Computed values

When YCd2SbO6 [R3] (on the lattice of YCd2BiO6) is calculated with HISS, the computed band gap E_g is 4.30 eV.

When Mg4RbSr [F-43m, cubic] is calculated with r²SCAN+D3(BJ) (remark: doubtful), the electronic density of states near the Fermi level (within about 0.2 eV) is 0.769 states/eV per atom.

When BiSb3Sc4Te4 [I4mm, tetragonal] (constrained to the Sc4BiSb3Se4 lattice) is calculated with DFT-HSE06, the computed band gap E_g is 0.00 eV.

We ran MACE-MPA-0 (machine-learned potential) on La2NCl [R-3m] and found that its lowest optical phonon frequency at Γ (imaginary shown as negative) is 81.32 cm-1.

We ran DFT (LDA) on H6LaNaOs [F-43m, cubic] and found that its computed band gap E_g is 2.36 eV.

We ran DFT (LDA) on ordered In0.4Al0.6As [I-4m2, tetragonal] and found that its V/N is 24.3 Å^3/atom.

We ran DFT-PBEsol on Mg3Pt2Au [P4/mmm] (-0.75% biaxial strain in the (110) plane) and found that its V/N is 15.8 Å^3/atom.

We ran DFT-r2SCAN on C3MoNbW [Cm, monoclinic] and found that its E_f is -0.22 eV atom⁻¹.

We ran AM05 on N3YZr2 [I4/mmm, tetragonal] and found that its V/N is 12.5 Å^3/atom.

We ran HISS on HgInSc2 [Fm-3m, cubic] and found that its electronic density of states near the Fermi level (within about 0.2 eV) is 0.522 states/eV per atom and its ⟨v_F⟩ is 5.164 10⁵ m/s.

We ran optB86b-vdW on FeNi2Te4 [C2/m, monoclinic] (remark: doubtful: it includes the strain energy of another functional's geometry) and found that its E_f is -0.16 eV atom⁻¹.

We ran optB88-vdW on ZrNb2Mo [P4/mmm] and found that its electronic density of states near the Fermi level (within about 0.2 eV) is 1.138 states/eV per atom and its ⟨v_F⟩ is 4.477 10⁵ m/s.